Computed values

[HSE06] GaN (gallium nitride), Va_Ga-Ca_Ga, total spin moment of 1 μB in the +1 charge state and 0 μB in the 0 charge state (remark: the same atoms are lower as another defect; such values missed their lab check): energy released on relaxing charge state +1 from the equilibrium geometry of charge state 0 to its own = 0.55 eV, Huang–Rhys factor in charge state +1, starting from the geometry of charge state 0 = 15, ħΩ (charge +1, +1/0 configuration coordinate) = 31 meV, energy released on relaxing charge state 0 from the equilibrium geometry of charge state +1 to its own = 0.70 eV, Huang–Rhys factor in charge state 0, starting from the geometry of charge state +1 = 18, ħΩ (charge 0, +1/0 configuration coordinate) = 33 meV
[r2SCAN] hydrogen interstitial near the interface between orthorhombic HfO₂(100) and amorphous Al₂O₃, 6.3 Å into the orthorhombic HfO2 from interface 2, bonded to 1 O at charge +1, bonded to 2 Hf at charge -1, Fermi level at the VBM of orthorhombic HfO2, against H2 molecules (remark: one site in one model; not checked against measurements): ΔEf, charge state -1 = 4.43 eV
[HSE06] ordered Mg₀.₁₂₅Zn₀.₈₇₅Se (F4̄3m, no. 216), Sb_Se center, ordered alloy, 16e site, 4 Zn neighbours at a mean 2.47 Å (remark: a charge may not be stable; the host's gap may be too narrow; not checked against measurements): (2+/1+) CTL above the VBM = 0.15 eV, (2+/1+) CTL below the CBM = 2.34 eV
[harmonic transition-state theory on RPBE//rev-vdW-DF2] reaction Si2Cl6* → 2 SiCl3* on Si-terminated CoSi2(111) precovered with 3.4 (Cp) per nm², 1.49 nm² surface supercell (remark: the layer rearranges into a higher form than its reference, and a lower one may exist; the search may have missed a lower arrangement of the layer; the barrier may be too low, as DFT didn't follow the whole path; DFT didn't follow the whole path; may be too fast, as any rise to the separated fragments isn't counted; the reactant is unbound in this method, so this means little): log10 k_fwd (s⁻¹) at 200 °C = -39.1, log10 k_fwd (s⁻¹) at 300 °C = -30.2, log10 k_fwd (s⁻¹) at 400 °C = -23.9